Simulation summary

CaZn (Cmcm), neutral C interstitial, 24-atom cell, Zn-rich by DFT (PBEsol) -> formation energy E_f 1.23 eV
ordered CaAl0.5Ga3.5 (#21) by r2SCAN meta-GGA -> electronic DOS in a window of about ±0.4 eV centered on the Fermi energy 0.221 states/eV per atom, mixing energy relative to CaAl4 and CaGa4 in the I4/mmm structure -14.93 meV per atom
Ge2Pd7Sn (100) surface (#139), film thickness 8.0 Å by r2SCAN+SOC (remark: doubtful: it includes the strain energy of another functional's geometry) -> E_surf 1.30 J/m2
AgCaLaTe3 (010) surface (#11), film thickness 10.8 Å by DFT (PBEsol) -> average nearest-neighbor distance 2.910 Å, separation of the film's two opposite outermost atomic planes 10.27 Å, closest atom–atom distance 2.699 Å
AlMo2 (#164), V_{Mo}[0], 27-atom simulation cell, Al-rich chemical potentials by HSE06 hybrid DFT (remark: doubtful: it includes the strain energy of another functional's geometry) -> formation energy E_f 2.25 eV
HfTa2AlC4 (P1) by r2SCAN meta-GGA -> lattice parameter a 5.459 Å, lattice parameter b 6.310 Å, cell parameter along the c axis 6.318 Å, crystal density 11.49 g cm⁻³, average nearest-neighbor distance 2.198 Å, mean separation ⟨d⟩ between hafnium and its 6 closest neighbors 2.254 Å
TaCoTe5 (Cmcm) by r2SCAN+rVV10 -> volume 26.0 Å³ per atom
Al7Zn2 (10-10) surface (#162), film thickness 12.7 Å by DFT (PBEsol) -> electron work function 4.17 eV